Formula; Space group; Case; Theory; Remark; Change in relaxed work of separation per As atom (bulk-to-surface segregation energy, negative if embrittling) [eV]; Relative change in relaxed work of separation with respect to the pure crystal [%]; Relaxed W_sep (total for the two surfaces) [J/m^2]
molybdenum disilicide (MoSi₂); I4/mmm; cleavage along a (001) plane doped with As at Si sites, C11b structure, 2.44 As per nm² or 1 per 4 primitive cells of the plane, neutral cell, cut between atomic planes 1.33 Å apart, with Si outermost on both sides; RPBE on rescaled r2SCAN geometries; not checked against measurements; -1.63; -14.4; 3.72